Compound  Space group  System  Functional  Remark  Result  observed
Sn3Ge4Si5  P3m1  point defect V_Si^{×} (site 1 of 5), 36 atoms per supercell, pure elements as reference  PET-OMat-S (machine-learned potential)  -  E_form 2.71 eV  -
Mg3ZnO4  Pm-3m  N substituting for O (next to 4 Mg and 2 Zn), 12.5% N  LDA  doubtful  net magnetic moment of the simulation cell (spin only) 0.265 Bohr magnetons; largest on-site spin moment 0.061 Bohr magnetons  -
Al2Se2ClBr  Pmm2  neutral Al vacancy (next to 2 Cl and 4 Se), under -1.2% of biaxial strain in the (001) plane (on the ordered crystal's own axes), 24-atom cell  PBE+D3(BJ)  -  calculated max. energy gap near EF 1.627 eV; calculated occupied-unoccupied gap 0.075 eV  -
WZ InP(10-10) surface  -  10.7 Å thick film  HSE06@PBE  -  ionization potential (IP) 5.49 eV  InP (F-43m): ionisation energy 5.7 eV (photoemission threshold)